Calculated properties

- LiSbO3 (lithium antimonate) (#167), (11-20) surface, 5.2 Å slab: HSE06 computed band gap 3.26 eV
- NbTaTi2C3(11-20) slab (#160), 7.7 Å slab: HSE06 computed band gap 0.00 eV
- Al4CoRhRu2(11-20) slab (#160), 10.4 Å slab: HSE06 computed band gap 0.00 eV
- LaCoC (P21/c): r²SCAN+rVV10 computed band gap 0.00 eV
- RhIrMnHf (#216): HSE06 computed band gap 0.00 eV
- Mo2NbTa(110) slab (#123), 9.0 Å slab: HSE06 computed band gap 0.00 eV
- In8Ag(101) slab (#139), 8.2 Å slab: HSE06 computed band gap 0.00 eV
- Ag2GeSTe2(010) slab (#36), 7.3 Å slab: r²SCAN computed band gap 0.85 eV
- MgRhSb (F-43m), (110) surface, 10.9 Å film: HISS computed band gap 0.00 eV
- Al3Ga7(110) slab (#12), 15.3 Å slab: HSE06 computed band gap 0.00 eV
- Al2DySi2 (#164): HISS (remark: not the ground state) computed band gap 0.00 eV
- VNiSi (Pnma): PBEsol computed band gap 0.00 eV
- Cd2ZnMg3Se3Te3 (#8): HSE06 computed band gap 2.02 eV
- NbMo (P4/nmm), (100) surface, 9.0 Å film: vdW-DF3-opt2 computed band gap 0.00 eV
- Mo2Ti, (110) film, approximately 11 Å thick, with Al on the outermost Ti sites: HSE12s+SOC computed band gap 0.00 eV
- YScPd (P-62m): PBEsol computed band gap 0.00 eV
- Zn9Mg2Ca (#12): BEEF-vdW computed band gap 0.00 eV
- Al3Ga4Ag(010) slab (#12), 5.8 Å slab: r²SCAN+SOC computed band gap 0.00 eV
- Sc2FeSiGe (#44): HSE06 computed band gap 0.00 eV
- WTaN(10-10) slab (#157), 13.5 Å slab: HSE06 computed band gap 0.00 eV
- HgCd3O4(010) slab (#31), 12.7 Å slab: HISS computed band gap 1.60 eV
- Rb2InBiI6 (R3): AM05 computed band gap 0.75 eV
- trirutile zinc tantalate(100) slab, 4.7 Å slab: r²SCAN computed band gap 3.88 eV; vs lab value: bulk ZnTa2O6 (Pbcn): band gap 4.36 eV
- ZnBeMgTe3(11-20) slab (#156), 8.5 Å slab: MS0 computed band gap 2.70 eV